Formula  Space group  System  Functional  CQ(⁶⁹Ga) [MHz]  Spin density integrated over the atom's Voronoi cell [electrons]
wurtzite GaN  P6₃mc, No. 186  Be–Zn complex (Be_Ga–Zn_Ga), charge -1, spin 1/2, about C1 symmetry, nucleus: Ga with 4 N at 1.94 to 1.95 Å, 1.95 Å from the atom with the most spin  DD-PBE0 on HSE06 geometries  6.53  -0.004